Simulation summary

Calculations on Ti2GaB6 (No. 166) with SCAN (remark: doubtful: it includes the strain energy of another functional's geometry) yield a heat of formation of -0.5 eV/atom.

Calculations on ZnSn4SeTe4 (No. 107) with GGA-PBEsol yield a heat of formation of -0.3 eV/atom.

With GGA-PBEsol, we obtain for SrO2 (No. 71) (on the lattice of CaO2) a computed minimum direct band gap of 2.169 eV.

Calculations on TiIrCu4 (No. 216) with LDA yield a cell volume per atom of 12 Å³/atom.